- α-cristobalite SiO2(101) with 4.9 single silanols per nm², reaction O-AlMe2* + OH → O-AlMe(OH)* + Me (ligand's substitution by a radical; following O-H* + AlMe3 → O-AlMe2* + CH4; the grafted Al is bonded to one O and one OH of the surface), 1.63 nm² cell: HSE06-D3(BJ)//r²SCAN+rVV10 with a CCSD(T) cluster correction (remark: not checked against measurements; an electron probably moves on adsorption; the surface has already gained unpaired spins) E_a (from the adsorbed state) 0.07 eV
- H-covered Si(001)-(2×1) with rebonded SB step edges, apart from the reacting sites, reaction SiH2Cl2(g) → SiH2Cl* + Cl* (dissociative adsorption) at the two atoms of the upper terrace's last dimer (bare Si and bare Si), 4.73 nm² cell: HSE06-D3(BJ)//r²SCAN+rVV10 with a CCSD(T) cluster correction (remark: r2SCAN+rVV10 missed its lab check on barriers) activation barrier from the adsorbed state 0.24 eV, ΔE‡ measured from the infinitely separated reactants -0.07 eV, reverse activation energy 2.17 eV, overall energy barrier (largest rise from any state to a later one) 0.24 eV
- amorphous Al₂O₃ with 7.2 OH/nm², reaction C4H4N* + H* → pyrrole at a full inhibitor layer of pyrrole (bound by pyrrole + OH* → C4H4N* + H2O; 2.7 per nm²), 1.11 nm² cell: HSE06-D3(BJ)//r²SCAN+rVV10 (remark: r2SCAN+rVV10 missed its lab check on layers' densities and losses; one patch of a glass that a learned potential made; the slab has a lower form) activation barrier 0.67 eV, ΔE_rxn to the adsorbed products -0.06 eV, ΔE_rxn to the separated products 0.63 eV, desorption energy of the gaseous by-product 0.68 eV
- Si(001)-(2×1):H surface, apart from the reacting sites, reaction Ge2H6(g) → GeH3* + GeH3* (dissociative adsorption; GeH3 goes to the Si atom and GeH3 to the Ge atom) at the two atoms of one dimer (bare Si and bare Ge), 2.36 nm² cell: rev-vdW-DF2//r²SCAN+rVV10 (remark: r2SCAN+rVV10 missed its lab check on barriers; a lower path may exist) activation barrier from the adsorbed state 0.69 eV, ΔE‡ measured from the infinitely separated reactants 0.18 eV, overall energy barrier (largest rise from any state to a later one) 0.69 eV
- NH₂/NH-terminated amorphous Si₃N₄ (4.3 NH₂/nm², 4.3 NH/nm²), reaction [C2H3O2]* + Hf(MeCp)2Me2 → Me* + [C2H3O2]Hf(MeCp)2Me (Hf(MeCp)2Me2 = dimethylbis(methylcyclopentadienyl)hafnium) at a full inhibitor layer of acetic acid (bound by AcOH + NH2* → C2H3O2* + NH3; 4.3 per nm²), less one molecule per cell,, 1.16 nm² cell: HSE06-D3(BJ)//r²SCAN+rVV10 (remark: not checked against measurements; crowded by its periodic images; from a constrained structure, not a true saddle; its edge-sharing tetrahedra may be unusually reactive; one patch of a glass that a learned potential made; the slab has a lower form) E_a from the adsorbed state 1.78 eV
- hydroxylated m-HfO₂(-111) (2.3 terminal OH nm⁻², 2.3 bridging OH nm⁻²), reaction O-H* + TaCl5 → O-TaCl4* + HCl (first ligand exchange), 1.31 nm² cell: RPBE//r²SCAN+rVV10 (remark: r2SCAN+rVV10 missed its lab check on barriers; other bonds change too; the saddle may be that of another motion) activation barrier from the adsorbed state 1.24 eV, ΔE‡ measured from the infinitely separated reactants 0.16 eV, reverse activation energy from an intermediate 0.42 eV, ΔE‡_overall, largest rise from any state to a subsequent one, desorption step included 1.24 eV
- H-terminated GaN(0001), reaction GeH4(g) + H* → GeH3* + H2(g) (exchange with a surface group; the molecule's H atom bonds to the surface group's H atom, and the rest of the molecule stays on the surface) at a surface Ga atom, H on three top atoms in four, 1.05 nm² cell: HSE06-D3(BJ)//r²SCAN+rVV10 (remark: not checked against measurements) activation barrier from the adsorbed state 1.39 eV, ΔE‡ measured from the infinitely separated reactants 0.65 eV, reverse reaction barrier relative to the adsorbed product state 1.46 eV